{"compound": "MnZn4S5 (11-20)", "space_group": "P3m1", "method": "r2SCAN", "ionization potential [eV]": 6.02}